DFT results

formula & case & method & remark & result \\
\hline
a-InGaZnO4 cooled at a rate of 3 × 10¹² K/s & Ga atom (bonded to 4 O; 2.81 Å from the defect) at interstitial H (charge -1; as a hydroxyl; nearest metals In at 2.5 Å, Zn at 2.6 Å, In at 2.6 Å, Ga at 2.8 Å and Zn at 2.8 Å) & HSE06 on r2SCAN geometries & such values missed their lab check; a learned potential made the glass; it may ionize in a larger cell; metals trap two of the electrons, and in HSE06 such forms are almost never as stable as charge +1 & C_Q (e²qQ/h) of ⁷¹Ga 23.1 MHz \\
the reaction Ru(hfac)2(CO)2* + O* → Ru(hfac)(CO)2* + CF3C(O)2CHC(CF3)O* on Ru(0001) & hfac: hexafluoroacetylacetonate & RPBE//rev-vdW-DF2 & only an estimate, as no saddle converged & reaction barrier referenced to the separately adsorbed reactants 0.94 eV \\
a-SiO2 slab with 4.1 surface OH per nm² & reaction O-[C4H12NSi]* + HfCl4 → O-HfCl3* + [C4H12NSi]Cl at a full inhibitor layer of bis(dimethylamino)dimethylsilane (bound by SiMe2(NMe2)2 + H* → SiC4H12N* + C2H7N; 2.1 per nm²), less one molecule per cell,, A = 1.45 nm², P = 10 Pa & transition-state theory on ωB97M-V//r2SCAN+rVV10 & not checked against measurements; one patch of a glass that a learned potential made; the reference layer relaxed to a lower form; the slab has a lower form; with estimated vibrations & log10 of the forward rate constant from the adsorbed state (s⁻¹) at 250 °C -6.3 \\
Hf(NH)Cl4 adsorbed on the Hf/N-terminated HfN(100) surface & - & rev-vdW-DF2 & the program warned about an electronic state & net charge of the adsorbed species by Bader analysis -1.50 e; adsorption-induced work function shift Δφ for a surface area of 1.03 nm² per adsorbate 1.85 eV; wavenumber of the stiffest harmonic adsorbate mode 3434 cm^-1 \\